First-principles data

Within r2SCAN, Pb on Cu's site in Cu2O in Pn-3m (remark: this charge state isn't settled) is found to have a QTAIM charge of the Pb atom with the defect in the 0 charge state of 0.63 e.
Within r2SCAN+rVV10, Pb replacing Sb (PbSb) in BiSbTe3 in No. 10 (atomically ordered alloy) is found to have a QTAIM charge of the Pb atom with the defect in the -1 charge state of 0.67 e.
A top Pb atom (originally bonded to 7 F) carrying 1 Cl (the surface has 1 F fewer) on β-PbF2(111) surface (cell area 1.35 nm²) was studied in r2SCAN+rVV10, where its Pb Bader charge equals 1.55 e, its Δz(Pb), outward positive equals -0.16 Å, its bond length from the Pb atom to its nearest bonded surface atom equals 2.40 Å and its N_b(Pb–surface), remaining equals 6.